{"compound": "amorphous In-Ga-Zn-O (In:Ga:Zn = 2:1:1)", "system": "O atom (bonded to 3 In and 1 Zn; 3.42 Å from the defect) at an O vacancy holding one H (charge +1; as H on metal; the missing O was bonded to 4 In; nearest metals In at 2.0 Å, In at 2.3 Å, In at 2.5 Å, In at 2.7 Å and In at 3.6 Å)", "method": "HSE06 on r²SCAN geometries", "remark": "such values missed their lab check; a learned potential made the glass", "quadrupole coupling C_Q of ¹⁷O [MHz]": -4.12}
{"compound": "lanthanum- and cerium-doped Pca2_1 Hf₀.₅Zr₀.₅O₂ with the two dopants on 6.25% and 3.12% of the cation sites respectively and 1.56% of the O sites vacant for charge compensation", "system": "no applied stress, random alloy modelled by one Zr₁₅Hf₁₄La₂CeO₆₃ SQS, single-domain, axis convention: 1 the longest axis, 3 parallel to P on the fluorite-referenced branch", "method": "hybrid DFT (HSE06)", "remark": "not checked against measurements", "piezoelectric constant e33 [C/m²]": -1.33, "piezoelectric constant e31 [C/m²]": -1.68, "piezoelectric constant e32 [C/m²]": -1.46, "piezoelectric constant e15 [C/m²]": -0.31, "piezoelectric constant e24 [C/m²]": 0.55}
{"compound": "amorphous In-Ga-Zn-O (In:Ga:Zn = 10:1:1)", "system": "O atom (neighbours Ga at 1.85 Å (which has 4 O), In at 2.04 Å (5 O), In at 2.22 Å (5 O); 2.87 Å from the defect) at an O vacancy (charge +2; the missing O was bonded to 3 In; nearest metals In at 2.3 Å, In at 2.5 Å, In at 3.0 Å, In at 3.2 Å and In at 3.5 Å)", "method": "LAK on r²SCAN geometries", "remark": "such values missed their lab check; a learned potential made the glass", "quadrupole coupling C_Q of ¹⁷O [MHz]": 5.32, "field-gradient asymmetry η": 0.36}
{"compound": "H/Si(111) at a coverage of one H on every top-layer Si atom", "system": "etch step (*Si)3Si• + Br2(g) → (*Si)3SiBr + Br(g) (the dangling bond taking Br from Br2), 1.15 nm² surface cell", "method": "rev-vdW-DF2//r²SCAN+rVV10", "remark": "not checked against measurements; without the halogen atom's spin-orbit coupling", "reaction energy (from the separated reactants to the separated products) [eV]": -1.35, "reaction energy (from the separated reactants to the adsorbed products, before desorption) [eV]": -1.94}